DFT results

Rb₂NaFeBr₆ (space group Immm), magnetic moments in a 120° spiral; LDA+U; magnetization M: 0.00 μ_B/atom
BiVH6 (space group R-3); LAK; magnetization M: 0.25 μ_B/atom
FeCoPt5 (space group R3m); GGA-PBEsol; magnetization M: 0.90 μ_B/atom
CsVCl3 (space group P63/mmc); rSCAN; magnetization M: 0.60 μ_B/atom
CsCl-type CoSi, -1.6% axial strain in the [001] direction; N12; magnetization M: 0.22 μ_B/atom
V₂FePd₅ (space group P4̄m2); GGA-PBEsol (remark: doubtful); magnetization M: 0.08 μ_B/atom
Mn₂HgGa (space group P4/mmm); PBEsol+SOC; magnetization M: 1.40 μ_B/atom
Co3Cu2AgIn2 (space group R3m); r²SCAN; magnetization M: 0.63 μ_B/atom
BaNiTe₂O₈ (space group R3̄), parallel spins; GGA-PBEsol; magnetization M: 0.17 μ_B/atom
Dy2RePt3Si4 (space group P-4m2); PBEsol+SOC; magnetization M: 0.93 μ_B/atom
CmPt₂ (space group Fd3̄m), at 12 GPa; WC; magnetization M: 2.30 μ_B/atom
CrMn₂I₆ (space group C2/m), +1% (001) biaxial strain; r2SCAN+rVV10; magnetization M: 1.56 μ_B/atom
V₂Sn₃Se₁₀ (space group P3̄m1), at 4 GPa; r2SCAN+D3(BJ); magnetization M: 0.15 μ_B/atom
Ti₂FePd₉ (space group P4/mmm), [001]–[100] shear strain: +4.5%; r²SCAN; magnetization M: 0.38 μ_B/atom
Mn₂Ru₅RhGa₄ (space group Cm), +3% (010) biaxial strain; TASK (remark: not the ground state); magnetization M: 0.49 μ_B/atom
Fe₅CoNi (space group Cm), -4.5% (100) biaxial strain; GGA-PBEsol; magnetization M: 2.11 μ_B/atom